DFT results

- [Zn(H2O)6]²⁺ + C4H4NO2⁻ = [Zn(C4H4NO2)(H2O)5]⁺ + H2O (aqueous), ligand, in any protonation state: succinimidate: PBE0-D3(BJ)/SMD//B3LYP-D4 with 12 explicit outer waters (remark: the same calculation in ωB97M-V/SMD missed its lab check; the method's mean absolute error on like measurements is 2.2 log units; a structure keeps a stray imaginary mode) log10 K_assoc at T = 25 °C 5.6
- gas-phase InF3···Si2H6 adduct formed prior to ligand exchange to InHF2 and SiH3SiH2F, singlet: ωB97X-D3(BJ) ΔS with respect to the free reactants at 298 K and 1 bar -133.9 J/(mol K), length of the additional In-Si bond between the two reactants 3.10 angstrom, Mayer bond order of the extra indium–silicon bond connecting the two reactant fragments 0.15, Hirshfeld fragment charge (first reactant) -0.17 e
- bare Cu(111), reaction Hf(NMe2)4 → C8H23HfN4* + H* (by C-H scission; Hf(NMe2)4 = tetrakis(dimethylamido)hafnium) at a full inhibitor layer of acetylacetone (enol) (bound by Hacac → C5H7O2* + ½ H2; 2.7 per nm²), less one molecule per cell,, 1.48 nm² cell: r²SCAN+rVV10 (remark: the inhibitors move aside, over an unknown barrier) length of the reacting C–H bond in the transition-state structure 1.92 angstrom, length of the reacting H–Cu bond in the transition-state structure 1.86 angstrom, length of the reacting C–Cu bond in the transition-state structure 2.63 angstrom
- amorphous HfO2 with 6.7 OH per nm², inhibitor layer of diethyl disulfide (bound by Et2S2 → Et2S2*), 1.19 nm² cell: HSE06-D3(BJ)//r²SCAN+rVV10 (remark: r2SCAN+rVV10 missed its lab check on layers' densities and losses; one more molecule would fit; one patch of a glass that a learned potential made; this layer may not form) number of molecules per unit area at saturation (until sites run out or further molecules gain over 0.5 eV less than the first) 0.8 molecules per nm²
- hydroxylated α-Al2O3(0001) (15.3 bridging OH/nm²), band of the bend of OH bonded to two Al and Hf (the 3rd highest in wavenumber of 3 such; 2 modes per cell) at the reacting site after the step O-H* + Hf(OMe)4 → O-Hf(OMe)3* + MeOH, 1.4 nm² cell: rev-vdW-DF2 (remark: such values missed their lab check in r2SCAN+rVV10; the product may have lower forms; less sure, as it couples to atoms that were held) harmonic band position averaged over modes with intensities as weights 801 cm-1
- reaction IrCp(CO)2* + O* → Ir(CO)2* + cyclo[CH(O)CHCHCHCH]* on Ir(211): harmonic transition-state theory on optB88-vdW//rev-vdW-DF2 (remark: the same calculation in rev-vdW-DF2 missed its lab check on barriers; a much lower path may exist; only an estimate, as no saddle converged) 300 °C reverse rate constant per site at unit coverages, log10(k/s⁻¹) -7.3
- O-deficient, Nd-doped monoclinic ZrO2 (P21/c), 6.25% of cation sites holding Nd and 1.56% of O sites empty for charge neutrality, stress-free, one quasi-random Zr30Nd2O63 cell: GGA-PBEsol mean strain-clamped static permittivity, electronic plus ionic 21.0, lowest principal low-frequency permittivity at constant strain, electronic plus ionic 17.3, intermediate principal value of the clamped static dielectric tensor 22.0, largest principal low-frequency dielectric constant, clamped (fixed strain) 23.6
- amorphous Si2N2O with 1.7 NH2, 3.4 OH and 3.4 NH per nm², reaction O-H* + SiHCl3 → O-SiHCl2* + HCl, 1.18 nm² cell, gas at 10 Pa: transition-state theory on optB88-vdW//r²SCAN+rVV10 (remark: r2SCAN+rVV10 missed its lab check on sticking probabilities; includes a surface proton's move; its edge-sharing tetrahedra may be unusually reactive; one patch of a glass that a learned potential made; the slab has a lower form) Arrhenius activation energy referenced to the adsorbed state at 250 °C 0.21 eV, lg(k/s⁻¹) for the reaction starting from the adsorbed state, 250 °C 10.4
- P-doped silica glass (PSG, atomic P/Si = 1/8, Si32P4O74 supercell), reaction Si-O + HF → Si-F + H-O of one molecule with one Si-O bond, lowest found in a search over such bonds: r²SCAN on r²SCAN+rVV10 geometries (remark: the same calculation in r2SCAN+rVV10 missed its lab check on reaction energies; the glass is a bond-switching model) energy of the product minus that of the free molecule plus the empty glass -0.83 eV
- the gas-phase reaction GaCl3(PH3) → GaCl3 + PH3: a collision-limit estimate on PBE0-D3(BJ) (remark: not checked against measurements) upper bound on log10(k∞/s⁻¹) at 200 °C 9.2, upper bound on log10(k∞/s⁻¹) at 300 °C 10.5, upper bound on log10(k∞/s⁻¹) at 400 °C 11.5
- gaseous AlMe2(NHMe): PBE0-D3(BJ) dipole moment 0.45 D, highest occupied molecular orbital (HOMO) energy -6.54 eV, theoretical E_LUMO − E_HOMO 6.16 eV, ZPE 329.1 kJ/mol, standard molar entropy S°_m(298 K) 389 J/(mol K), harmonic wavenumber of the most intense infrared absorption 785 cm-1
- hydroxylated α-cristobalite SiO2(101) with 4.9 single silanols per nm², after adsorption of 4.9 HF per nm², 1.63 nm² cell: r²SCAN+rVV10 N_broken (back bonds, per cell) 0.0
- bare TiN(100), C atom (bonded to 3 H and C; 4.3 Å above the adsorbate-free surface's top heavy atom) of intact adsorbed tBuCOOH, coverage 0.86 per nm²: r²SCAN on r²SCAN+rVV10 geometries (remark: at best metastable, as a reacted form is lower) C Bader charge (ground state) -0.01 e
- gaseous IrC10H17O, the monomer of Ir2(cod)2(OEt)2, from the crystal with space group P2/c, 2 formula units per primitive cell: rev-vdW-DF2 dipole moment 2.15 D
- second intermediate species formed as NH3 splits the silicon–germanium bond of Si(GeH3)(OH)2-GeH3 (a cluster mimicking SiGe) in aqueous solution, 3 further explicit waters, etchant at 1 mol/L, associative path; at this point: with the bond broken and a new group on the center: B3LYP-D4/C-PCM d(Si–Ge) for the bond to the leaving group 4.723 angstrom, silicon–nitrogen distance in the new bond 1.853 angstrom, entering group–reaction centre–leaving group bond angle 49 °
- amorphous indium-gallium oxide (1:1 In:Ga), In atom (bonded to 6 O at 2.12 to 2.55 Å), defect-free, quenched sample 1: LAK on r²SCAN geometries (remark: such values missed their lab check, which had only other elements; a learned potential made the glass) ¹¹⁵In quadrupolar coupling constant C_Q -197 MHz